Calculated properties

crystal, case, functional, remark, vacuum level at the polarization's positive face minus that at its negative face [eV]
Pca2_1 Hf0.5Zr0.5O2 (011) slab in vacuum (4 cation layers), "polar axis c, Hf and Zr in alternate planes, with 1 × (OH⁻ added on the positive face and H⁺ added on the negative face) per 37 Å² cell", PBEsol on r2SCAN+rVV10 geometries, not checked against measurements; sensitive to the arrangement of H, 1.01
Pca2_1 ZrO2 (001) slab in vacuum (6 cation layers), "polar axis c, with 2 NH3 taken up on each face per 27 Å² cell, faces named by its polarization as cut", r2SCAN on r2SCAN+rVV10 geometries, "not checked against measurements; the film left that phase as it relaxed, and what it became depends on the search; sensitive to the arrangement of H", -1.21
Pca2_1 HfO2 (011) slab in vacuum (8 cation layers), "polar axis c, with 1 × (O²⁻ added on the positive face and O²⁻ taken off on the negative face) per 37 Å² cell", LDA on r2SCAN+rVV10 geometries, not checked against measurements; it may have no barrier to the lower form; only metastable, 1.52
isolated GaN(0001) slab of 4 cation planes built from the P6_3mc wurtzite phase, "2×2 cell, with 3 × (OH⁻ added on the positive face and H⁺ added on the negative face) per 35 Å² cell", r2SCAN on r2SCAN+rVV10 geometries, not checked against measurements; sensitive to the arrangement of H, 0.70